Computed values

Compound  Symmetry  System  Theory  Remark  Initial-state part of the P 2p shift (relative to the perfect crystal) [eV]
zinc-blende gallium phosphide  F$\bar{4}$3m  V$_{Ga}$-Cd$_{Ga}$ pair, charge -2, atom: P with 2 Ga at 2.39 to 2.40 Å, 1 P at 2.45 Å and 1 Cd at 2.76 Å, 1.7 Å from the defect  r2SCAN ΔSCF  such values missed their lab check, which had only other elements; one k-point can split like atoms by about 0.3 eV  -0.07